[HSE06] TaHoO4 (space group C2/c), Mg(Ho) center (remark: 4f levels left out): (+3/+2) thermodynamic transition level above the valence band edge = 0.50 eV, (+3/+2) thermodynamic transition level below the conduction band edge = 5.22 eV
[HSE06] monoclinic HfO2 (space group P21/c), (C(O)–Sr(Hf)) defect complex: (−1/−2) thermodynamic transition level above the valence band edge = 3.64 eV, (−1/−2) thermodynamic transition level below the conduction band edge = 2.05 eV, (−2/−3) thermodynamic transition level above the valence band edge = 3.98 eV, (−2/−3) thermodynamic transition level below the conduction band edge = 1.71 eV, (−3/−4) thermodynamic transition level above the valence band edge = 4.22 eV, (−3/−4) thermodynamic transition level below the conduction band edge = 1.47 eV